DFT (r2SCAN) run on Co3IrNi (Cm) finished: density of electronic states g(E) within roughly 0.4 eV on either side of the Fermi level = 0.871 states/eV per atom, spin polarisation in the vicinity of the Fermi level = -59.28 %, highest phonon frequency at q = 0 for the cell used in the calculation = 255.2 1/cm, largest atomic spin magnetic moment = 2.026 μ_B, mixing energy relative to Ir4Ni and Co4Ni in the I4/m structure = 4.676 meV atom⁻¹
HISS run on FrPdH2 (Cmcm) finished: density of electronic states g(E) within roughly 0.4 eV on either side of the Fermi level = 0.153 states/eV per atom
DFT (PBEsol) run on ZnCd3As8 (P-3m1) finished: density of electronic states g(E) within roughly 0.4 eV on either side of the Fermi level = 0.380 states/eV per atom, Hill-averaged shear modulus GH = 21.15 GPa, E_VRH = 56.31 GPa, C11 = 98.08 GPa, C12 = 32.93 GPa, C13 = 40.35 GPa
DFT (LDA) run on In3BiPt (Cm) finished: density of electronic states g(E) within roughly 0.4 eV on either side of the Fermi level = 0.421 states/eV per atom